DFT results

PBEsol gives CsNaS (No. 129) (1 GPa) a dilatation ΔV/V of -3.816 %. PBEsol+SOC gives IrNb (No. 51) (in the unit cell of WIr) (remark: doubtful) an average electron speed at the Fermi level of 4.307 10⁵ m/s.